gas-phase ligand exchange Pt(acac)2 + SiH2Cl2 → Pt(acac)Cl + SiH2ClOC(CH3)(CHC(CH3)(O)), acac: acetylacetonate; PBE0-D3(BJ)//ωB97X-D3(BJ) (remark: not checked against measurements); ΔH_rxn at 298 K: 129.8 kJ mol⁻¹
the gas-phase reaction SbH2(NHtBu) → SbH2(NH2) + Me2C=CH2; ωB97M-V//PBE0-D3(BJ) (remark: not checked against measurements); enthalpy of reaction at 298 K: 64.8 kJ mol⁻¹; ΔG_rxn at 298 K and 1 bar: 10 kJ mol⁻¹; ΔG_rxn at 500 K and 1 bar: -27 kJ mol⁻¹; ΔG_rxn at 700 K and 1 bar: -64 kJ mol⁻¹
the gas-phase reaction IrF6 → IrF5 + F; PBE0-D3(BJ) (remark: not checked against measurements); enthalpy of reaction at 298 K: 306.9 kJ mol⁻¹; ΔS_rxn (298 K, 1 bar): 175 J/(mol K)
gas-phase reaction GaMe2Cl + NH3 → GaMeCl(NH2) + CH4; PBE0-D3(BJ) (remark: not checked against measurements); enthalpy of reaction at 298 K: -48.8 kJ mol⁻¹; ΔS_rxn at 298 K and 1 bar: -7 J/(mol K)
the gas-phase reaction AlH2(iPr-amd) → AlH2(CH3) + CH3CH(CH3)NC(CH3)NCHCH3, iPr-amd: N,N'-diisopropylacetamidinate; CCSD(T)//PBE0-D3(BJ) (remark: the same calculation in ωB97M-V missed its lab check); enthalpy of reaction at 298 K: 270.1 kJ mol⁻¹
gas-phase ligand exchange Ni(CH2CHCH2)Cp + Al(CH3)2Cl → NiCpCl + Al(CH2CHCH2)(CH3)2; PBE0-D3(BJ)//ωB97X-D3(BJ) (remark: not checked against measurements); ΔH_rxn at 298 K: 77.0 kJ mol⁻¹
the gas-phase protolysis IrF6 + HI → IrF5I + HF; PW6B95-D3(BJ)//ωB97X-D3(BJ) (remark: the same calculation in ωB97M-V missed its lab check on transition metals' reaction enthalpies; strong spin-orbit coupling is left out); ΔH_rxn at 298 K: -81.0 kJ mol⁻¹
the gas-phase reaction Hf(CH3O)3Cp + SiF(OH)(OSiH3)2 → Hf(OSiF(OSiH3)2)(CH3O)2Cp + CH3OH, second reactant: a molecular model of a silanol beside a fluoride; surface modeled: silica; r2SCAN-D4//ωB97X-D3(BJ) (remark: not checked against measurements); ΔH_rxn at 298 K: -34.9 kJ mol⁻¹
the gas-phase reaction La(iPr-fmd)3 + HF → LaF(iPr-fmd)2 + HiPr-fmd, iPr-fmd: N,N'-diisopropylformamidinato; ωB97M-V//PBE0-D3(BJ) (remark: not checked against measurements); enthalpy of reaction at 298 K: -36.4 kJ mol⁻¹; ΔG_rxn at 298 K and 1 bar: -57 kJ mol⁻¹; ΔG_rxn at 500 K and 1 bar: -74 kJ mol⁻¹; ΔG_rxn at 700 K and 1 bar: -91 kJ mol⁻¹
gas-phase reaction VO(NMe2)3 → V(O)H(NMe2)2 + MeN=CH2; ωB97M-V//PBE0-D3(BJ) (remark: not checked against measurements); enthalpy of reaction at 298 K: 163.6 kJ mol⁻¹; ΔG_rxn at 298 K and 1 bar: 111 kJ mol⁻¹; ΔG_rxn at 500 K and 1 bar: 73 kJ mol⁻¹; ΔG_rxn at 700 K and 1 bar: 36 kJ mol⁻¹
the gas-phase reaction Al(iPr-amd)(C2H5)2 → Al(CH3CH(CH3)NC(CH2)NCH(CH3)CH3)(C2H5) + C2H6, iPr-amd: N,N'-diisopropylacetamidinate; r2SCAN+rVV10//PBE0-D3(BJ) (remark: not checked against measurements); enthalpy of reaction at 298 K: 138.3 kJ mol⁻¹
gas-phase reaction Al(dmap)I2 → Al(dmap)I + I, dmap: 1-dimethylamino-2-propoxide; ωB97M-V//PBE0-D3(BJ) (remark: not checked against measurements); enthalpy of reaction at 298 K: 367.6 kJ mol⁻¹
the gas-phase reaction Al(hfac)I2 → Al(hfac)I + I, hfac: hexafluoroacetylacetonate; CCSD(T)//PBE0-D3(BJ) (remark: not checked against measurements); enthalpy of reaction at 298 K: 274.5 kJ mol⁻¹
gas-phase reaction AlH2Cl → AlH2 + Cl; optB88-vdW//PBE0-D3(BJ) (remark: not checked against measurements); enthalpy of reaction at 298 K: 483.5 kJ mol⁻¹
gas-phase protolysis Pt(CH3)2(cod) + HI → Pt(CH3)(cod)I + CH4, cod: 1,5-cyclooctadiene; PW6B95-D3(BJ)//ωB97X-D3(BJ) (remark: the same calculation in ωB97M-V missed its lab check on transition metals' reaction enthalpies); ΔH_rxn at 298 K: -162.1 kJ mol⁻¹
the gas-phase reaction GaMe2(OiPr) + HF → GaMeF(OiPr) + CH4; CCSD(T)//PBE0-D3(BJ); enthalpy of reaction at 298 K: -101.7 kJ mol⁻¹
the gas-phase ligand exchange CoCl2 + Al(CH3)3 → Co(CH3)Cl + Al(CH3)2Cl; PBE0-D3(BJ)//ωB97X-D3(BJ) (remark: not checked against measurements); ΔH_rxn at 298 K: -10.9 kJ mol⁻¹
gas-phase reaction AlH2(Me-amd) → AlH + HMe-amd, HMe-amd: N,N'-dimethylacetamidine, Me-amd: N,N'-dimethylacetamidinate; r2SCAN+rVV10//PBE0-D3(BJ) (remark: not checked against measurements); enthalpy of reaction at 298 K: 334.8 kJ mol⁻¹
the gas-phase reaction S(NEtMe)2 → SH(NEtMe) + MeN=CHMe; CCSD(T)//PBE0-D3(BJ) (remark: not checked against measurements); enthalpy of reaction at 298 K: 34.0 kJ mol⁻¹
the gas-phase addition MoO2Cl2 + Si2H6 → Mo(SiH3O)2Cl2; CCSD(T)//ωB97X-D3(BJ) (remark: not checked against measurements); ΔH_rxn at 298 K: -138.6 kJ mol⁻¹
abstraction SiCl4(g) + CH3(g) → SiCl3(g) + CH3Cl(g); ωB97M-V//ωB97X-D3(BJ); ΔH_rxn at 298 K: 109.3 kJ mol⁻¹; Gibbs free energy of reaction at 100 °C and 1 bar: 99.2 kJ mol⁻¹; Gibbs free energy of reaction at 200 °C and 1 bar: 97.0 kJ mol⁻¹; Gibbs free energy of reaction at 300 °C and 1 bar: 95.0 kJ mol⁻¹; Gibbs free energy of reaction at 400 °C and 1 bar: 93.3 kJ mol⁻¹
the gas-phase reaction Al(MeCp)(CH3)2 → Al(MeCp)(CH3) + CH3; rev-vdW-DF2//PBE0-D3(BJ) (remark: not checked against measurements); enthalpy of reaction at 298 K: 304.7 kJ mol⁻¹
the gas-phase reaction Al(N(CH3)2)2(acac) → Al(CH3C(O)CHC(CH2)O)(N(CH3)2) + HN(CH3)2, acac: acetylacetonate; rev-vdW-DF2//PBE0-D3(BJ) (remark: not checked against measurements); enthalpy of reaction at 298 K: 175.0 kJ mol⁻¹
gas-phase reaction Ta(iPr)F4 → TaHF4 + propene; CCSD(T)//PBE0-D3(BJ) (remark: not checked against measurements); enthalpy of reaction at 298 K: 126.9 kJ mol⁻¹
gas-phase reaction TiCpH(OMe)2 → TiCp(OMe) + MeOH; PBE0-D3(BJ) (remark: not checked against measurements); enthalpy of reaction at 298 K: 217.6 kJ mol⁻¹; ΔS_rxn at 298 K and 1 bar: 181 J/(mol K)
gas-phase reaction MoCp(CO)2(NO) → MoCp(CO)(NO) + CO; PBE0-D3(BJ) (remark: the same calculation in ωB97M-V missed its lab check; a ground state's spin is unsure); enthalpy of reaction at 298 K: 229.5 kJ mol⁻¹; ΔS_rxn (298 K, 1 bar): 158 J/(mol K)
gas-phase abstraction Ir(EtCp)(cod) + OH → Ir(cyclo[C(CHCH3)CHCHCHCH])(cod) + H2O, cod: 1,5-cyclooctadiene; PBE0-D3(BJ)//ωB97X-D3(BJ) (remark: the same calculation in ωB97M-V missed its lab check on transition metals' reaction enthalpies); ΔH_rxn at 298 K: -121.0 kJ mol⁻¹
gas-phase reaction Y(OtBu)3 + H2O → Y(OH)(OtBu)2 + tBuOH; CCSD(T)//PBE0-D3(BJ) (remark: not checked against measurements); enthalpy of reaction at 298 K: 12.1 kJ mol⁻¹
gas-phase reaction Pb(OtBu)4 → Pb(OH)(OtBu)3 + Me2C=CH2; PBE0-D3(BJ) (remark: not checked against measurements); enthalpy of reaction at 298 K: 76.4 kJ mol⁻¹; ΔS_rxn at 298 K and 1 bar: 214 J/(mol K)
bimolecular oxidative-addition reaction between RhCl(CO)(g) and H2O(g) producing RhH(OH)Cl(CO)(g); r2SCAN-D4//ωB97X-D3(BJ) (remark: the same calculation in ωB97M-V missed its lab check on transition metals' reaction enthalpies); ΔH_rxn at 298 K: -51.4 kJ mol⁻¹
gas-phase reaction C6H5NH2 + Si(OCH3)(OSiH3)3 → CH3OH + Si(OSiH3)3(NHC6H5), second reactant: a molecular model of a methoxy group; surface modeled: silica; PW6B95-D3(BJ)//ωB97X-D3(BJ) (remark: not checked against measurements); ΔH_rxn at 298 K: 36.5 kJ mol⁻¹
gas-phase silylation reaction Pt(CH2CHCH2)2 + Si2H6 → Pt(CH2CHCH2)(SiH3) + SiH3CH2CHCH2; PBE0-D3(BJ)//ωB97X-D3(BJ) (remark: not checked against measurements); ΔH_rxn at 298 K: 64.1 kJ mol⁻¹